Ca₄S₃ (R3̄m) / N12 (remark: doubtful: it includes the strain energy of another functional's geometry) / formation enthalpy -1.66 eV atom⁻¹
B-type Sc₂O₃, Pd_Sc (site 3 of 3), site fraction 1/12 / hybrid DFT (HSE06) / calculated maximum bandgap in the neighbourhood of the Fermi energy 2.380 eV / calculated occupied-unoccupied gap 2.380 eV / net spin magnetization integrated over the cell 1 μ_B / largest atomic spin magnetic moment 0.588 μ_B; vs observed: undoped Sc2O3 (bixbyite, Ia-3): band gap 6.3 eV